Calculated properties

V_N + O near the HfO2/GaN(0001) interface, 1.5 Å into the GaN from interface 1, the Ga face, (0001), of GaN against HfO2; DFT (r2SCAN) (remark: one site in one model; shallow levels aren't counted); charge state stable throughout the band gap of GaN 1 e
HfSiO4 in I41/amd, point defect Sb_Hf, charge -2, spin 1/2, about D2d symmetry, nucleus: O with 1 Si at 1.61 Å, 1 Hf at 2.13 Å and 1 Sb at 2.25 Å, 2.25 Å from the atom with the most spin, mean of 4 alike; r2SCAN on HSE06 geometries (remark: this charge is never the stable one; in a test radical the isotropic part was over 25% off the all-electron value); isotropic hyperfine interaction with the oxygen-17 nucleus -8.38 MHz; ¹⁷O dipolar hyperfine coupling T (A∥ = a_iso + 2T) -1.03 MHz
β-PbF2(111), reaction PbI* + F* → Pb vacancy + PbFI(g) at a top Pb atom (originally bonded to 7 F), 1.35 nm² cell; ωB97M-V//r2SCAN+rVV10 (remark: not checked against measurements; may include a rearrangement of the surface; the vacancy's form may be peculiar to r2SCAN+rVV10); energy cost of releasing the etch product from the surface into the gas phase 2.99 eV
BP:Se (F-43m, [Se] = 2.7×10²¹ cm⁻³, 6.25% of the P sublattice), periodic array of neutral dopants, at the undoped r2SCAN lattice, no spin-orbit coupling; TASK on r2SCAN geometries (remark: not checked against measurements); Fermi energy measured from the bottom of the conduction band in the dopant-free host with as many added electrons and a uniform neutralizing background 0.500 eV